Simulation summary

Within PET-OMat, anharmonic (SCPH), on a structure that the potential relaxed and DFT didn't, MnFeO2 [I-42d, no. 122] (temperature: 300) is found to have a degree of anharmonicity σ at 300 K from SCPH with a machine-learning interatomic potential, neglecting zero-point vibrations of 0.45.

BeCN2 [Cmc2_1, no. 36] (temperature: 300) was studied in PET-MAD, anharmonic (SCPH), on a structure that the potential relaxed and DFT didn't, where its degree of anharmonicity σ at 300 K from SCPH with a machine-learning interatomic potential, neglecting zero-point vibrations equals 0.14.

Cs4Cu2Cd5S8 [C2, no. 5] (temperature: 300) was studied in PET-MAD, anharmonic (SCPH), on a structure that the potential relaxed and DFT didn't, where its degree of anharmonicity σ at 300 K from SCPH with a machine-learning interatomic potential, neglecting zero-point vibrations equals 0.28.